Computed values

r²SCAN run on SrCu2AlSi [Imm2] finished: mean interband ε2 from 800 to 2500 nm = 16
r2SCAN+rVV10 run on BaPd2SnSe4 [I-42m] finished: mean interband ε2 from 800 to 2500 nm = 15
r²SCAN run on Pd7GaAs2 [I4/mmm] finished: mean interband ε2 from 800 to 2500 nm = 39
r²SCAN run on 5H-CaAlSi finished: mean interband ε2 from 800 to 2500 nm = 16
r²SCAN run on Hf5Rh6Pd [Immm] finished: mean interband ε2 from 800 to 2500 nm = 31
r²SCAN run on Hf4TaC5 [R-3m] finished: mean interband ε2 from 800 to 2500 nm = 14
r²SCAN run on Ta4InSiC2 [P-6m2] finished: mean interband ε2 from 800 to 2500 nm = 36
r²SCAN run on TiIrPtGa [I-4m2] finished: mean interband ε2 from 800 to 2500 nm = 32